Computed values

r²SCAN gives Ni at the Σ13 (431)[-111] symmetric tilt grain boundary in fcc Cu (most stable site, one solute atom per 0.98 nm²) a distance between the nickel solute and its closest copper neighbor of 2.42 Å, a Bader charge of solute Ni of -0.09 e and a Voronoi atomic volume of segregated Ni of 11.1 Å^3.